{"compound": "Ge2MoSi2W", "space_group": "Cm", "system": "(010) in-plane biaxial strain of -1%", "method": "revTPSS", "electronic density of states near the Fermi level (within about 0.4 eV) [states/eV per atom]": 0.180}
{"compound": "CdMgS4Zn2", "space_group": "P3m1", "system": "+3% uniaxial strain parallel to [0001]", "method": "PBEsol+D3(BJ)", "calculated band gap [eV]": 1.44}